Calculated properties

When interstitial H (Hᵢ) in InP (lowest-energy structure taken separately for each charge) is calculated with hybrid DFT (HSE06) (remark: a charge isn't stable at this strain), the defect level E(+1/-1) − E_v, hydrostatic strain with ΔV/V₀ = +1.5% is 1.361 eV, the (+1/-1) transition level above the valence band maximum under +2% biaxial (001) in-plane strain, for the lowest-energy orientation is 1.254 eV and the ε(+1/-1) − E_VBM for the lowest-energy orientation under [110] uniaxial stress at +1% strain is 1.304 eV. When the H-Cl pair (Hᵢ–Cl_O) in cuprite (Cu₂O) (lowest-energy structure taken separately for each charge) is calculated with hybrid DFT (HSE06) (remark: the supercell may bias an open shell's anisotropy; a charge isn't stable at this strain; not checked against measurements), the defect level E(0/-1) − E_v, hydrostatic strain with ΔV/V₀ = +1.5% is 1.990 eV. When interstitial H in BN [F-43m] (in its lowest form at each charge) is calculated with hybrid DFT (HSE06) (remark: not checked against measurements), the defect level E(+1/0) − E_v, hydrostatic strain with ΔV/V₀ = +1.5% is 3.922 eV, the (+1/0) transition level above the valence band maximum under +2% biaxial (001) in-plane strain, for the lowest-energy orientation is 3.732 eV, the ε(+1/0) − E_VBM for the lowest-energy orientation under [110] uniaxial stress at -1% strain is 3.898 eV and the ε(+1/0) − E_VBM for the lowest-energy orientation under [110] uniaxial stress at +1% strain is 3.881 eV. We ran hybrid DFT (HSE06) on the F-N pair (Fᵢ–N_O) in low quartz (SiO₂) (lowest-energy structure taken separately for each charge) (remark: the supercell may bias an open shell's anisotropy; not checked against measurements) and found that its defect level E(0/-1) − E_v, hydrostatic strain with ΔV/V₀ = +1.5% is 4.392 eV, its CTL (0/-1) referenced to the valence band edge, +2% in-plane biaxial strain on (001) is 4.269 eV, its ε(0/-1) − E_VBM for the lowest-energy orientation under [100] uniaxial stress at -1% strain is 4.492 eV and its ε(0/-1) − E_VBM for the lowest-energy orientation under [100] uniaxial stress at +1% strain is 4.392 eV. We ran hybrid DFT (HSE06) on a substitutional B impurity at the Ga site (BGa) in GaN (lowest-energy structure taken separately for each charge) (remark: not checked against measurements) and found that its defect level E(+1/0) − E_v, hydrostatic strain with ΔV/V₀ = +1.5% is 0.155 eV and its ε(+1/0) − E_VBM under [100] uniaxial stress at +1% strain is 0.005 eV. When the H-F pair (Hᵢ–F_O) in theta-Al₂O₃ (lowest-energy structure taken separately for each charge) is calculated with hybrid DFT (HSE06) (remark: a charge isn't stable at this strain; not checked against measurements), the defect level E(0/-2) − E_v, hydrostatic strain with ΔV/V₀ = +1.5% is 6.499 eV. We ran hybrid DFT (HSE06) on the N-N pair (NO–NO) in monoclinic InGaZnO₄ [P2/m] (ordered cation sublattice, most stable configuration taken separately for each charge state) (remark: the supercell may bias an open shell's anisotropy; its two charges lie on unlike sites or axes; a charge isn't stable at this strain; not checked against measurements) and found that its defect level E(+1/-1) − E_v, hydrostatic strain with ΔV/V₀ = +1.5% is 2.193 eV and its CTL (+1/-1) referenced to the valence band edge, +2% in-plane biaxial strain on (001) is 2.025 eV.